First-principles data

Task: estimate the r2SCAN with half a core hole result for an O atom (neighbours Zn at 2.02 Å (which has 4 O), Zn at 2.02 Å (4 O), Zn at 2.05 Å (4 O), In at 2.15 Å (5 O); 1.66 Å from the defect) at an O vacancy (charge +2; the missing O was bonded to 1 In and 3 Zn; nearest metals Zn at 1.8 Å, In at 2.5 Å, Zn at 2.5 Å, Zn at 2.6 Å and In at 3.3 Å) in amorphous In-Zn mixed oxide with a molar In-to-Zn ratio of 1:2 (1 eV smearing, energy calibration from the experimental ZnO peak position) (remark: not checked against measurements; a learned potential made the glass; includes a lasting rearrangement of the glass).
Answer: oxygen K-edge photoabsorption cross section at peak 1 of 3 0.98 Mb, O K-edge XAS intensity at the top of peak 2 of 3 (as a cross section) 1.01 Mb and maximum cross-section of the 3rd of 3 peaks in the O K-edge absorption spectrum 0.45 Mb

Task: estimate the G0W0@ωB97X-D3(BJ)//ωB97X-D3(BJ) result for gaseous Ta(SH)4 (name: tetrakis(sulfanyl)tantalum) (remark: not checked against measurements).
Answer: EB of occupied level 13 (numbered from the HOMO, degenerate levels grouped) 22.5 eV

Q: What does rev-vdW-DF2//r2SCAN+rVV10 give for the reaction AsH3(g) → AsH2* + H* (dissociative adsorption; AsH2 goes to the Ga atom and H to the N atom) at two bonded surface atoms (bare Ga and bare N) on clean (110)-oriented GaAs surface (1.35 nm² simulation cell) (remark: not checked against measurements)?
A: The reactant adsorption energy (negative if bound) is -0.52 eV and the product energy referenced to the separated reactants is -1.64 eV.

Q: What does DFT (r2SCAN) give for Re diffusing by the vacancy mechanism in Ni₂Si (space group Pnma, orthorhombic) (Ni sublattice, paired with V_Ni, lattice parameters b < a < c) (remark: this method missed its lab check)?
A: The extrinsic diffusion activation energy (fixed vacancy concentration) is 1.69 eV.

Q: What does hybrid DFT (HSE06) give for C on O's site with added H near the interface of amorphous Al2O3 on β-Ga2O3(-201) (3.4 Å inside β-phase Ga₂O₃ from interface #1) (remark: one site in one model; a metastable level; the passivant doesn't stay bonded at the defect; includes a wider rearrangement of the stack; an unsure charge correction; this method missed its lab check)?
A: The ε(+5/+4) above the β-Ga₂O₃ valence band maximum is 3.21 eV and the ε(+4/+3) above the β-Ga₂O₃ valence band maximum is 1.51 eV.

Q: What does r2SCAN+rVV10 give for the band of the bend of CH bonded to two C and Ru (mixed with the C-C stretch of CH bonded to two C and Ru; the highest in wavenumber of 3 such; 2 modes per cell) at the reacting site before the step O-Ru(EtCp)* + N2H4 → O-Ru(NHNH2)* + EtCpH (earlier: Ru(EtCp)(dmpd) binds at O-H and loses dmpd as Hdmpd; dmpd = 2,4-dimethylpentadienyl) on α-cristobalite SiO2(101) with 4.9 single silanols per nm² (1.6 nm² cell) (remark: not checked against measurements)?
A: The IR intensity per cell with the field normal to the surface is 1.2 km/mol.

Q: What does HSE06 on r2SCAN geometries give for an O atom (bonded to 2 In and 1 Ga; 3.75 Å from the defect) at an O vacancy holding one H (charge +1; as H on metal; the missing O was bonded to 2 Ga; nearest metals Ga at 1.8 Å, Ga at 2.0 Å, Ga at 2.7 Å, In at 3.3 Å and In at 3.6 Å) in amorphous In-Ga oxide (In:Ga = 1:2) (remark: such values missed their lab check; a learned potential made the glass)?
A: The nuclear quadrupole coupling constant C_Q of ¹⁷O is 5.62 MHz.

Task: estimate the r2SCAN+rVV10 result for (Al,Nb)-codoped HfO₂ in the non-polar Pbcn phase, with Al on 6.25% and Nb on 6.25% of cation sites (in-plane cell vectors of the polar phase's (001) plane scaled by -2% biaxial strain, own orientation of lowest energy, one special quasi-random Hf₂₈Al₂Nb₂O₆₄ cell) (remark: not checked against measurements).
Answer: total energy difference with respect to the Pca2_1 ferroelectric film -6.8 meV per formula unit

Task: estimate the DFT (r2SCAN) result for an O atom (bonded to 4 In; 3.67 Å from the defect) at an O vacancy (charge 0; the missing O was bonded to 1 In and 2 Zn; nearest metals Zn at 1.2 Å, In at 1.8 Å, Zn at 2.5 Å, Zn at 3.3 Å and Zn at 3.3 Å) in non-crystalline In–Ga–Zn oxide with [In]:[Ga]:[Zn] = 2:1:3 (remark: such values missed their lab check; a learned potential made the glass).
Answer: nuclear quadrupole coupling constant C_Q of ¹⁷O -3.45 MHz and η (EFG) 0.56

Task: estimate the ωB97X-D3(BJ) result for an intermediate in the gas-phase ligand-exchange reaction HfF₄ + In(CH₃)₃ → Hf(CH₃)F₃ + In(CH₃)₂F (singlet state, old and new bonds both present).
Answer: S_rel (298 K, 1 bar, separated reactants as zero) -162.9 J/(mol K) and q_Hirshfeld (first reactant fragment) -0.18 e

Q: What does hybrid DFT (HSE06) give for interstitial Ga complexed with Cd on the Ga site in wurtzite GaN (space group P6₃mc, hexagonal) (charge +1, spin 1/2, about Cs symmetry, nucleus: N with 4 Ga at 1.93 to 1.99 Å, 1.93 Å from the atom with the most spin) (remark: this charge is never the stable one)?
A: The smallest-magnitude principal value of the ¹⁴N hyperfine tensor is 25.2 MHz, the ¹⁴N HFC principal value Aii (second largest in magnitude) is 25.2 MHz, the largest-magnitude principal component of the nitrogen-14 hyperfine interaction is 37.9 MHz and the core spin-polarisation contribution to the ¹⁴N Fermi contact term is -3.73 MHz.

Task: estimate the DFT (PBEsol) result for a 3-atom Pd cluster on bare rutile TiO2(110) (lowest form found, unreacted with the surface) (remark: the same calculation in r2SCAN+rVV10 missed its lab check; depends on the slab's thickness).
Answer: energy gain per atom on clustering of isolated adatoms (positive if clustering is favourable) 0.69 eV, adatom detachment energy (one atom, final state an isolated adatom) 1.21 eV, E/atom above the bulk metal 1.90 eV and Eb = (E_slab + n E_atom − E_cluster/slab)/n 2.55 eV